Ti$_{3}$VC$_{2}$Si$_{2}$ (Pmm2)
functional: r2SCAN+SOC
near-Fermi-level density of states (DOS, window half-width ≈ 0.2 eV): 0.529 states/eV per atom

Ir$_{2}$HfSi$_{2}$ (I4/mmm), using the HfNi$_{2}$Si$_{2}$ cell parameters
functional: r2SCAN
near-Fermi-level density of states (DOS, window half-width ≈ 0.2 eV): 0.256 states/eV per atom